{"compound": "SrZrO3 (perovskite, 8 f.u. cell, 1 Nb in place of Zr, 1 N in place of O)", "system": "energetically preferred among sampled configurations, mechanically free, P1 structure", "method": "r²SCAN+rVV10", "remark": "not checked against measurements", "effective number of neighbours coordinating zirconium": 6, "maximum Zr displacement from the ideal position [angstrom]": 0.06, "average bond length at the Nb sites [angstrom]": 2.006, "minimum Nb bond distance d_min [angstrom]": 1.847, "effective number of neighbours coordinating niobium": 5.4, "maximum Nb displacement from the ideal position [angstrom]": 0.16}